Calculated properties

Q: What does PBEsol on HSE06 geometries give for In substituting for Zr in monoclinic zirconia (charge 0, spin 1/2, about C1 symmetry, nucleus: Zr with 7 O at 2.09 to 2.20 Å, 2.09 Å from the atom with the most spin) (remark: a lower, rearranged state exists; the isotropic part lacks core polarization)?
A: The ⁹¹Zr anisotropic hyperfine coupling constant b (A∥ = a + 2b) is -0.41 MHz.

Task: estimate the PBEsol on HSE06 geometries result for C on O's site next to Zr on Hf's site in monoclinic HfO2 (P21/c) (charge +3, spin 1/2, on the O site with 3 Hf at a mean 2.08 Å, about C1 symmetry, nucleus: Zr with 6 O at 2.01 to 2.22 Å and 1 C at 2.63 Å, part of the defect, 2.63 Å from the atom with the most spin) (remark: the isotropic part lacks core polarization).
Answer: ⁹¹Zr anisotropic hyperfine coupling constant b (A∥ = a + 2b) -0.88 MHz

Task: estimate the PBEsol on HSE06 geometries result for Cr substituting for Hf in ordered Hf₀.₅Zr₀.₅O₂ (No. 7) (polar orthorhombic phase, Hf and Zr in alternate (001) planes, charge 0, spin 1, about C1 symmetry, nucleus: Zr with 7 O at 2.04 to 2.33 Å, 3.34 Å from the atom with the most spin) (remark: hardly checked against measurements for such a metal; the isotropic part lacks core polarization).
Answer: ⁹¹Zr anisotropic hyperfine coupling constant b (A∥ = a + 2b) -0.60 MHz